Computed values

We ran DFT-r2SCAN on Sn2RhMgLa (P4/nmm) and found that its g(EF) is 0.42 per eV per atom. We ran DFT-r2SCAN on Pd3NiZrHf2As4 (Pm) and found that its g(EF) is 0.098 per eV per atom. When AlAu3Pd6 (P2_1/m) is calculated with DFT-r2SCAN, the g(EF) is 0.49 per eV per atom. We ran DFT-r2SCAN on InY2N (R-3m) and found that its g(EF) is 0.51 per eV per atom. We ran DFT-r2SCAN on VZrSi (I4/mmm) and found that its g(EF) is 0.42 per eV per atom. We ran r2SCAN+U on Ni2LuO4 (Fd-3m) and found that its g(EF) is 0.49 per eV per atom. We ran DFT-r2SCAN on HfNb3B4 (Pmm2) and found that its g(EF) is 0.23 per eV per atom. We ran DFT-r2SCAN on Ni9Cr2Ge (P4/mmm) and found that its g(EF) is 1.02 per eV per atom. When NiCuSn2 (P21/m) is calculated with DFT-r2SCAN, the g(EF) is 0.35 per eV per atom. We ran DFT-r2SCAN on Y2NiAl3 (P63/mmc) and found that its g(EF) is 0.71 per eV per atom. When Bi2FeGd6 (P-62m) is calculated with r2SCAN+rVV10, the g(EF) is 0.63 per eV per atom. When Rh3Ni3Ta2 (Pmmm) is calculated with DFT-r2SCAN, the g(EF) is 0.51 per eV per atom. We ran DFT-r2SCAN on NbTi2B6 (P6/mmm) and found that its g(EF) is 0.22 per eV per atom. When IrNiAsO6 (P-31c) is calculated with r2SCAN+U, the g(EF) is 0.14 per eV per atom. We ran DFT-r2SCAN on Al3Au5Y2 (Cmc2_1) and found that its g(EF) is 0.41 per eV per atom. When Zn2Ca3Ba (P4mm) is calculated with DFT-r2SCAN, the g(EF) is 0.73 per eV per atom. When Al3Au2Ti3 (Pmmm) is calculated with DFT-r2SCAN, the g(EF) is 0.39 per eV per atom. When Zn2Ni3Mn (P4/mmm) is calculated with DFT-r2SCAN, the g(EF) is 0.36 per eV per atom. When VTiS3 (P2_1/m) is calculated with DFT-r2SCAN, the g(EF) is 0.25 per eV per atom. We ran DFT-r2SCAN on ScMgCu (P-62m) and found that its g(EF) is 0.82 per eV per atom. We ran DFT-r2SCAN on AlZr2Si2 (Immm) and found that its g(EF) is 0.41 per eV per atom. We ran DFT-r2SCAN on In3Sc10Te3 (P-62m) and found that its g(EF) is 0.49 per eV per atom. We ran DFT-r2SCAN on Ta4Rh5Ir4 (I4/m) and found that its g(EF) is 0.65 per eV per atom. When IrNiScSi3 (I4/mmm) is calculated with DFT-r2SCAN, the g(EF) is 0.34 per eV per atom.